Calculated properties

With HSE06 ΔSCF on r2SCAN+rVV10 geometries, we obtain for an O atom (in O2; bonded to O, and to Si of the surface) of reacted O3 (split into H2NO (with NH2 from the slab, with no bond to the surface) and O2 (on Si)) on α-cristobalite SiO2(101) with 4.9 NH2 per nm² (coverage 0.61 per nm²) (remark: not checked against measurements; one of several forms of this termination; the surface is metastable, as it has a lower form; other products may be lower) an O 1s binding energy minus that of O bonded to O in gaseous O3 of -4.63 eV. With r2SCAN ΔSCF, we obtain for an O atom (neighbours Ga at 1.98 Å (which has 4 O), In at 2.05 Å (4 O), In at 2.06 Å (5 O), Zn at 2.11 Å (4 O); 1.87 Å from the defect) at an O vacancy (charge +2; the missing O was bonded to 3 In and 1 Zn; nearest metals Zn at 2.1 Å, In at 2.3 Å, In at 2.4 Å, In at 2.6 Å and Ga at 3.8 Å) in amorphous multicomponent oxide with In, Ga and Zn cations in a mole ratio of 3:1:1 (remark: not checked against measurements; a learned potential made the glass; without the cell's charged background, about 0.2 eV higher per unit of positive charge) an O 1s core-level binding energy shift relative to the O average in the defect-free film of 1.48 eV. With PBEsol ΔSCF on r2SCAN geometries, we obtain for a defect pair of substitutional copper on the zinc site and a lithium interstitial defect (Cu_Zn–Li_i) in wurtzite ZnO (P6_3mc) (charge 0, atom: O with 1 Cu at 1.85 Å, 3 Zn at 1.99 to 2.02 Å and 1 Li at 2.17 Å, 1.8 Å from the defect) (remark: such values missed their lab check) an E_B(O 1s) − E_B(O 1s, perfect crystal) of 0.30 eV. With r2SCAN ΔSCF, we obtain for an O atom (neighbours Ga at 1.85 Å (which has 4 O), Ga at 1.87 Å (4 O), Ga at 1.93 Å (4 O)) in amorphous Ga2O3 (defect-free, quenched sample 6) (remark: not checked against measurements; a learned potential made the glass) an O 1s core-level binding energy shift relative to the O average in the defect-free film of 0.41 eV. With PBEsol ΔSCF on HSE06 geometries, we obtain for an O atom (bonded to 1 Si at 1.62 Å, 1 Zr at 2.17 Å and 1 Hf at 2.45 Å; 2.9 Å from the defect's centre; 0.2 Å into the amorphous SiO2 from the interface) at an O vacancy with added Cl (charge +1; 0.6 Å into the orthorhombic Hf0.5Zr0.5O2 from the interface) in a stack of interface model of orthorhombic Hf0.5Zr0.5O2(100) on a-SiO2 (remark: atoms' shifts narrowly missed their lab check; one small model of the interface; the alloy is an ordered stand-in) an E_B(O 1s, with defect) − E_B(O 1s, same atom without defect) of 0.07 eV, an O 1s chemical shift due to initial-state effects, relative to the same atom in the defect-free system of 0.13 eV and a contribution of final-state screening to the oxygen 1s XPS shift compared with the same atom without the defect of -0.06 eV. Calculations on an O atom (bonded to C, and to 2 La of the surface) of intact adsorbed acetic acid on hydroxylated hexagonal La2O3(0001) surface at a coverage of 10.0 OH nm⁻² (coverage 0.83 per nm²) with r2SCAN ΔSCF on r2SCAN+rVV10 geometries (remark: not checked against measurements; one of several forms of this termination; the surface is metastable, as it has a lower form; at best metastable, as a reacted form is lower; a bond of the surface opens; a little less sure, as it converged slowly) yield an E_B(O 1s) − E_B(O 1s, O bonded to C in AcOH gas) of -3.92 eV and a final-state relaxation contribution to the O 1s chemical shift from oxygen bonded to carbon in the free AcOH molecule of -1.96 eV. With r2SCAN ΔSCF, we obtain for an O atom (neighbours Zn at 2.01 Å (which has 3 O), In at 2.05 Å (6 O), Zn at 2.09 Å (4 O), In at 2.18 Å (6 O); 2.76 Å from the defect) at an O vacancy (charge 0; the missing O was bonded to 1 In and 2 Zn; nearest metals Zn at 1.6 Å, Zn at 1.6 Å, In at 1.8 Å, In at 3.1 Å and In at 3.6 Å) in amorphous In-Zn oxide (In:Zn = 5:1) (remark: not checked against measurements; a learned potential made the glass) an O 1s core-level binding energy shift relative to the O average in the defect-free film of -0.08 eV. With PBEsol ΔSCF on r2SCAN+rVV10 geometries, we obtain for an O atom (bonded to C and Hf; one of 3 alike) of intact adsorbed Hf(OEt)4 on a-Al2O3 with OH coverage of 7.2 nm⁻² (coverage 0.45 per nm²) (remark: not checked against measurements; one small patch, and a learned potential made the glass; the surface is metastable, as it has a lower form; a bond of the surface opens) a core-level O 1s binding-energy shift (relative to O bonded to C and Hf in gaseous Hf(OEt)4, a mean over 4 such atoms) of -1.25 eV. With LAK ΔSCF on r2SCAN geometries, we obtain for an O atom (neighbours In at 1.99 Å (which has 4 O), In at 2.02 Å (5 O), Ga at 2.05 Å (5 O); 2.85 Å from the defect) at an O vacancy (charge +2; the missing O was bonded to 1 In and 2 Ga; nearest metals Ga at 2.4 Å, In at 2.5 Å, Ga at 2.5 Å, In at 3.1 Å and Ga at 3.6 Å) in amorphous In-Ga-O with In:Ga = 1:2 (remark: not checked against measurements; a learned potential made the glass; includes a lasting rearrangement of the glass; without the cell's charged background, about 0.2 eV higher per unit of positive charge) an O 1s core-level binding energy shift relative to the O average in the defect-free film of -0.33 eV. With PBEsol ΔSCF on r2SCAN+rVV10 geometries, we obtain for an O atom (bonded to S and Zn of the surface; O-surface S 1.65 Å, O-surface Zn 1.99 Å) of reacted O3 (split into 3 × O (on S and Zn)) on bare zinc-blende ZnS(110) (coverage 0.82 per nm²) (remark: not checked against measurements; other products may be lower) an O 1s binding energy minus that of O bonded to O in gaseous O3 of -5.19 eV. With HSE06 ΔSCF on r2SCAN+rVV10 geometries, we obtain for an O atom (bonded to H and C, and to Ti of the surface; donating an H bond to F) of intact adsorbed iPrOH on fluorinated anatase TiO2 (101) with 5.2 terminal F per nm² plus 5.2 bridging F per nm² (coverage 0.86 per nm²) (remark: not checked against measurements) an O 1s core-level shift (CLS) vs. O bonded to H and C in gas-phase iPrOH of 1.06 eV. Calculations on an O atom (of a hydroxyl; neighbours Ga at 1.87 Å (which has 4 O), Ga at 1.91 Å (4 O); H at 1.009 Å; 1.01 Å from the defect) at interstitial H (charge +1; as a hydroxyl; nearest metals Ga at 2.4 Å, Ga at 2.5 Å, Ga at 2.5 Å, Zn at 3.0 Å and Ga at 3.1 Å) in amorphous Ga-Zn oxide (Ga:Zn = 5:1) with HSE06 ΔSCF on r2SCAN geometries (remark: a learned potential made the glass; without the cell's charged background, about 0.2 eV higher per unit of positive charge) yield an O 1s core-level binding energy shift relative to the O average in the defect-free film of 1.93 eV.